Simulation summary

At the r²SCAN level, La3CoSi2 in Pnma shows an electronic density of states at the Fermi level N(EF) of 0.37 per eV per atom.
At the r²SCAN level, Ge4MgSc4 in Pnma shows an electronic density of states at the Fermi level N(EF) of 0.54 per eV per atom.
According to r²SCAN, C4NbZr3 in Cmmm has an electronic density of states at the Fermi level N(EF) of 0.21 per eV per atom.
At the r²SCAN level, BCo4Nd in P6/mmm shows an electronic density of states at the Fermi level N(EF) of 0.52 per eV per atom.